Calculated properties

Compound, System, Theory, Remark, Energy above the average of the two neighbouring charge states (positive values indicate a form that is never stable) [eV]
Ga-Zn-O in the amorphous phase (Ga:Zn at. ratio 2:1), "O vacancy (charge +1; the missing O was bonded to 3 Ga; nearest metals Ga at 1.7 Å, Ga at 2.4 Å, Zn at 3.3 Å, Zn at 3.4 Å and Ga at 3.5 Å)", HSE06, not checked against measurements; a learned potential made the glass, 0.66
melt-quenched amorphous InGaZnO4 (quench rate 270 K/ps), "O vacancy (charge +1; the missing O was bonded to 1 In, 1 Ga and 2 Zn; nearest metals Ga at 1.7 Å, In at 2.4 Å, Zn at 2.4 Å, Zn at 2.9 Å and Zn at 3.4 Å)", HSE06, not checked against measurements; a learned potential made the glass; the structure isn't a minimum in HSE06, 1.30
Ga2O3 with an amorphous structure, "O vacancy (charge +1; the missing O was bonded to 3 Ga; nearest metals Ga at 1.7 Å, Ga at 2.5 Å, Ga at 2.6 Å, Ga at 3.6 Å and Ga at 3.6 Å)", HSE06, not checked against measurements; a learned potential made the glass, 0.44
In-Ga-O in the amorphous phase (In:Ga at. ratio 1:2), "O vacancy (charge +1; the missing O was bonded to 3 Ga; nearest metals Ga at 1.8 Å, Ga at 2.0 Å, Ga at 2.2 Å, In at 3.3 Å and Ga at 3.4 Å)", HSE06, not checked against measurements; a learned potential made the glass, 1.09
Ga-Zn-O in the amorphous phase (Ga:Zn at. ratio 1:1), "O vacancy (charge +1; the missing O was bonded to 1 Ga and 2 Zn; nearest metals Ga at 1.5 Å, Zn at 2.1 Å, Zn at 2.2 Å, Ga at 2.9 Å and Ga at 3.2 Å)", HSE06, not checked against measurements; a learned potential made the glass, 0.67
a-In–Ga–Zn–O with cation ratio In:Ga:Zn = 4:2:3, "O vacancy (charge +1; the missing O was bonded to 2 In and 2 Zn; nearest metals In at 2.0 Å, Zn at 2.2 Å, Zn at 2.6 Å, In at 3.2 Å and In at 3.5 Å)", HSE06, not checked against measurements; a learned potential made the glass; it may ionize in a larger cell, 0.82
a-In–Ga–Zn–O with cation ratio In:Ga:Zn = 1:1:4, "O vacancy (charge +1; the missing O was bonded to 1 In, 1 Ga and 2 Zn; nearest metals Ga at 1.8 Å, Zn at 2.0 Å, In at 2.5 Å, Zn at 2.6 Å and Ga at 3.2 Å)", HSE06, not checked against measurements; a learned potential made the glass, 0.57
Ga-Zn-O in the amorphous phase (Ga:Zn at. ratio 5:1), "O vacancy (charge +1; the missing O was bonded to 3 Ga; nearest metals Ga at 1.5 Å, Ga at 1.9 Å, Ga at 2.2 Å, Ga at 3.2 Å and Ga at 3.6 Å)", HSE06, not checked against measurements; a learned potential made the glass, 1.57
a-In–Ga–Zn–O with cation ratio In:Ga:Zn = 1:2:1, "O vacancy holding one H (charge 0; as H on metal; the missing O was bonded to 1 In and 2 Ga; nearest metals In at 1.5 Å, Ga at 1.8 Å, Zn at 2.3 Å, Ga at 2.8 Å and Zn at 3.7 Å)", HSE06, not checked against measurements; a learned potential made the glass, 1.96
a-In–Ga–Zn–O with cation ratio In:Ga:Zn = 4:1:1, "O vacancy holding one H (charge 0; as H on metal; the missing O was bonded to 1 In and 2 Ga; nearest metals In at 1.9 Å, Zn at 2.0 Å, In at 2.4 Å, In at 2.5 Å and Ga at 3.4 Å)", HSE06, not checked against measurements; a learned potential made the glass; the structure isn't a minimum in HSE06, 1.63
a-In–Ga–Zn–O with cation ratio In:Ga:Zn = 2:3:1, "O vacancy (charge +1; the missing O was bonded to 1 In and 2 Ga; nearest metals Ga at 1.9 Å, In at 2.6 Å, Ga at 2.8 Å, In at 3.2 Å and Ga at 3.5 Å)", HSE06, not checked against measurements; a learned potential made the glass; it may ionize in a larger cell, 1.01
Ga-Zn-O in the amorphous phase (Ga:Zn at. ratio 1:2), "O vacancy (charge +1; the missing O was bonded to 4 Zn; nearest metals Zn at 1.8 Å, Zn at 2.4 Å, Zn at 2.5 Å, Zn at 2.5 Å and Ga at 3.2 Å)", HSE06, not checked against measurements; a learned potential made the glass, 0.33
amorphous In-Ga oxide (In:Ga = 1:1), "O vacancy (charge +1; the missing O was bonded to 2 In and 1 Ga; nearest metals Ga at 2.0 Å, In at 2.1 Å, In at 2.2 Å, Ga at 3.7 Å and In at 3.7 Å)", HSE06, not checked against measurements; a learned potential made the glass, 1.12
Ga-Zn-O in the amorphous phase (Ga:Zn at. ratio 1:5), "O vacancy holding one H (charge 0; as H on metal; the missing O was bonded to 1 Ga and 2 Zn; nearest metals Ga at 1.6 Å, Zn at 2.1 Å, Zn at 2.9 Å, Zn at 3.1 Å and Zn at 3.5 Å)", HSE06, not checked against measurements; a learned potential made the glass, 0.76
amorphous In-Zn oxide (In:Zn = 1:1), "O vacancy (charge +1; the missing O was bonded to 2 In and 1 Zn; nearest metals In at 1.9 Å, In at 2.0 Å, Zn at 2.1 Å, Zn at 3.4 Å and Zn at 3.4 Å)", HSE06, not checked against measurements; a learned potential made the glass; it may ionize in a larger cell, 0.41
In-Ga-O in the amorphous phase (In:Ga at. ratio 1:5), "O vacancy (charge +1; the missing O was bonded to 1 In and 2 Ga; nearest metals Ga at 2.1 Å, In at 2.1 Å, Ga at 2.6 Å, Ga at 2.9 Å and Ga at 3.4 Å)", HSE06, not checked against measurements; a learned potential made the glass; it may ionize in a larger cell, 0.64